We ran r2SCAN+rVV10 on a 4-atom Co cluster on α-cristobalite SiO2(101) with 4.9 Si-CH3 per nm² (lowest form found, unreacted with the surface) (remark: this method missed its lab check; rests on an intact structure that is metastable against reacting with the surface; the reference is hcp Co, though this method puts fcc lower) and found that its energy per atom relative to the bulk metal is 2.81 eV.

When a C atom (bonded to 2 H and 2 C) of intact adsorbed EtCOOH on 0.25 ML O(hcp)/Ru(0001)-(2×2) (surface concentration Γ = 0.99 nm⁻²) is calculated with PBEsol ΔSCF on r2SCAN+rVV10 geometries (remark: its lab check passed, but had no case like this; the hole is probably overscreened in this small cell), the core-level C 1s binding energy (from the Fermi level, calibrated to one measured line) is 285.56 eV.

We ran r2SCAN+rVV10 on a self-supporting (011)-cut sheet of orthorhombic HfO2 (polar space group Pmn2_1, No. 31) made up of 2 layers of cations (3.4 × 5.1 × 3.8 Å cell setting, bare surfaces identified by the as-cleaved polarization direction) (remark: not checked against measurements; the film left that phase as it relaxed, and what it became depends on the search) and found that its excess energy per surface area (mean of both faces, relative to the crystal) is 1.347 J/m², its energy relative to the bulk monoclinic (P21/c) phase is 1022.6 meV per cation and its vacuum level at the polarization's positive face minus that at its negative face is 0.00 eV.

When an O atom (bonded to 2 Ga and 1 Zn; 3.67 Å from the defect) at an O vacancy (charge 0; the missing O was bonded to 3 Ga; nearest metals Ga at 1.5 Å, Ga at 1.6 Å, Ga at 2.2 Å, Ga at 3.4 Å and Ga at 3.7 Å) in Ga-Zn-O in the amorphous phase (Ga:Zn at. ratio 5:1) is calculated with r²SCAN (remark: not checked against measurements; a learned potential made the glass; with the core hole its sign may differ), the initial-state O 1s binding-energy shift (relative to its element's mean in the defect-free film) is 0.39 eV and the initial-state O 1s binding-energy shift (relative to the same atom without the defect) is 0.22 eV.

When the gas-phase reaction Zr(NiPr2)4 → Zr(NHiPr)(NiPr2)3 + propene is calculated with PBE0-D3(BJ) (remark: not checked against measurements), the reaction enthalpy at 298 K is 36.3 kJ/mol and the reaction entropy at 298 K and 1 bar is 213 J/(mol K).

We ran scalar-relativistic r2SCAN on an isolated pair of neutral Ta and Bi atoms (lowest electronic state found) and found that its highest occupied orbital energy (0.45 Å apart) is -3.40 eV, its highest occupied orbital energy (0.5 Å apart) is -4.46 eV, its highest occupied orbital energy (0.6 Å apart) is -4.82 eV, its highest occupied orbital energy (0.7 Å apart) is -5.41 eV, its highest occupied orbital energy (0.8 Å apart) is -5.34 eV and its highest occupied orbital energy (0.9 Å apart) is -5.01 eV.

We ran LC-ωPBE-D3(BJ)/SMD//B3LYP-D4 on the aqueous cleavage of the Si-O bond of Si(OH)2F-OSiH3 (a cluster model of SiO2) by HF with acetic acid (3 further explicit waters, etchant at 1 mol/L, its parts already together, associative path) (remark: this method missed its lab check; the change with temperature is unreliable) and found that its log10 of the Eyring rate per bond in s⁻¹ (80 °C, 1 mol/L of preassociated etchant) is 4.4.

We ran binary-encounter-Bethe (BEB) theory on Hartree-Fock orbitals with an ωB97M-V threshold on gaseous GaMe2(OCH2CF3) (name: dimethyl(2,2,2-trifluoroethoxo)gallium) (remark: not checked against measurements) and found that its peak total electron-impact ionization cross section is 16.0 Å² and its electron energy at the peak of the ionization cross section is 94 eV.

When the reaction CuCl(PF3)* → CuCl(PF3)(g) at the added Cu atom (originally bonded to 3 Cu) on (111) surface of copper with one adatom (simulation cell with a 1.37 nm² cross-section parallel to the surface) is calculated with r2SCAN+rVV10 (remark: not checked against measurements), the desorption energy of the etch product is 1.97 eV.

We ran RPBE on off-center C_Zr in Al3Zr4 in P6/mmm, no. 191 (Wyckoff position 2e (Zr)) (remark: not checked against measurements; a host atom left its site as it relaxed) and found that its formation energy relative to that of C's most stable site (extreme Zr-rich limit, where a native defect costs no energy) is 1.65 eV, its formation energy relative to that of C's most stable site (extreme Al-rich limit, where a native defect costs no energy) is 0.46 eV and its formation energy relative to that of C's most stable site (chemical potentials midway between their two extremes) is 1.06 eV.

When the gas-phase reaction CHCCHCCHCHO → CHCCCCHCHO + H is calculated with ωB97M(2)//PBE0-D3(BJ) (remark: not checked against measurements), the reaction enthalpy at 298 K is 340.6 kJ/mol.

When gaseous B(OEt)2 (name: diethoxoboron) is calculated with PBE0-D3(BJ)//ωB97X-D3(BJ) (remark: not checked against measurements), the vertical ionization energy is 7.86 eV, the adiabatic ionization energy is 5.77 eV, the vertical electron affinity is -0.16 eV, the adiabatic electron affinity is 0.34 eV and the anion vertical detachment energy is 0.70 eV.